Formula & Case & Functional & Remark & Q$_{Bader}$(Mn), q = +1 [e] \\
\hline
cuprite Cu$_2$O & interstitial manganese atom & r2SCAN & the guest may have taken a host atom's site & 1.09 \\